Simulation summary

Task: estimate the r2SCAN meta-GGA result for monoclinic CaPd2Sn2 [C2/m].
Answer: average volume per atom 22.9 A^3/atom

Task: estimate the r2SCAN meta-GGA result for orthorhombic W2CoIr5 [Amm2].
Answer: max. atomic-sphere spin moment ms 1.66 Bohr magnetons

Task: estimate the r2SCAN meta-GGA result for cubic CaZrAl4 [F-43m].
Answer: Zr 4d electron count per atom (filled states) 3.2, centroid of the occupied Zr 4d PDOS (EF = 0) -1.41 eV, Al 3p electron count per atom (filled states) 2.4 and centroid of the occupied Al 3p PDOS (EF = 0) -3.09 eV

Task: estimate the HSE06 hybrid DFT result for monoclinic RbCmW2O8 [C2/c].
Answer: calculated smallest direct gap 5.00 eV and bandgap calculated with spin–orbit coupling (SOC) 4.30 eV

Q: What does r2SCAN+U give for tetragonal BaCu2V2O8 [I-42d]?
A: The net magnetic moment μ is 0.00 μ_B/atom.

Q: What does r2SCAN meta-GGA give for rhombohedral Ti4C [R-3m]?
A: The free-carrier plasma frequency is 2.84 eV, the root-mean-square Fermi velocity is 2.39 ×10⁵ m/s, the ρλ is 15.3 ×10⁻¹⁶ Ω m², the min. plasma freq. is 2.11 eV, the maximum Drude plasma frequency is 3.14 eV and the figure of merit ρλ along the optimal transport axis is 12.8 ×10⁻¹⁶ Ω m².

Task: estimate the r2SCAN+rVV10 result for monoclinic Ho(NO3)3 [P21/c].
Answer: average volume per atom 12.0 A^3/atom

Task: estimate the r2SCAN meta-GGA result for Hf2Ta5Co6 [R-3m].
Answer: shortest Co–Co distance 2.42 Å, shortest Ta–Co bond length 2.52 Å, shortest Ta–Ta distance 2.70 Å and shortest Hf–Co bond length 2.79 Å

Q: What does r2SCAN meta-GGA give for hexagonal HfNiZn [P-62m]?
A: The avg. Im ε_inter for λ from 800 to 2500 nm is 35.

Task: estimate the HSE06 hybrid DFT result for triclinic C12H12IN3O [P-1].
Answer: calculated smallest direct gap 3.97 eV, bandgap calculated with spin–orbit coupling (SOC) 3.69 eV and calculated Eg^dir (with SOC) 3.94 eV

Q: What does r2SCAN meta-GGA give for orthorhombic Sr3LaIn2 [Pmc21]?
A: The net magnetic moment μ is 0.04 μ_B/atom.

Q: What does r2SCAN meta-GGA give for LaRhGe2Si [I4mm]?
A: The main component Vzz of the EFG tensor at La is 3.11 ×10²¹ V/m², the asymmetry parameter of the electric field gradient at La is 0.00, the magnitude of the La quadrupole coupling constant is 15.5 MHz, the highest La NQR frequency is 3.32 MHz, the main component Vzz of the EFG tensor at Rh is -3.95 ×10²¹ V/m² and the asymmetry parameter of the electric field gradient at Rh is 0.00.